[r2SCAN] Zr3Al3C (space group Fd-3m), interstitial P (remark: with one C atom pushed out of its site, with the framework broken): binding energy of a single interstitial P atom = 1.87 eV
[r2SCAN] Cs2K2TeO5 (space group P42/mnm), P_i (remark: with the framework broken): binding energy of a single interstitial P atom = 2.91 eV
[r2SCAN] Hf2Ti3N4 (space group P-3m1), P_i: binding energy of a single interstitial P atom = 0.10 eV, relaxation volume of one P interstitial = 14.9 Å^3, Δμ_tot of the cell upon incorporation of a single P atom = 0.00 Bohr magnetons
[r2SCAN] ZrNbC2 (space group R-3m), P_i (remark: with one C atom pushed out of its site): binding energy of a single interstitial P atom = -4.48 eV, relaxation volume of one P interstitial = 20.6 Å^3
[r2SCAN] Zr4CuN2 (space group Cmcm), P_i (remark: with one N atom pushed out of its site, with the framework broken): binding energy of a single interstitial P atom = -0.43 eV
[r2SCAN] Ta3AlC2 (space group P63/mmc), P_i: binding energy of a single interstitial P atom = -2.73 eV, relaxation volume of one P interstitial = 16.2 Å^3, Δμ_tot of the cell upon incorporation of a single P atom = 0.00 Bohr magnetons
[r2SCAN] HfZrN2 (space group R-3m), interstitial P (remark: with one N atom pushed out of its site): binding energy of a single interstitial P atom = -5.54 eV, relaxation volume of one P interstitial = 21.5 Å^3
[r2SCAN] TaNi6Al (space group P63/mmc), P_i: binding energy of a single interstitial P atom = -2.11 eV, relaxation volume of one P interstitial = 18.3 Å^3, Δμ_tot of the cell upon incorporation of a single P atom = 0.00 Bohr magnetons
[r2SCAN+rVV10] Hg2CdTe3 (space group Cc), P_i: binding energy of a single interstitial P atom = -2.21 eV